Calculated properties

r2SCAN+rVV10 gives TlHgKTe in F$\bar{4}$3m a number of electrons in occupied 3p states per K atom of 6.0, a potassium 3p band centre (filled states only, valence band top at zero) of -14.02 eV, a number of electrons in occupied 5d states per Hg atom of 10, a mercury 5d band centre (filled states only, valence band top at zero) of -6.46 eV, a number of electrons in occupied 6s states per Tl atom of 1.9 and a thallium 6s band centre (filled states only, valence band top at zero) of -5.04 eV.
r2SCAN meta-GGA gives InFe$_{4}$Nb in F$\bar{4}$3m a number of electrons in occupied 5p states per In atom of 2.7 and an In 5p-band center vs. E$_{F}$ (occupied states) of -3.63 eV.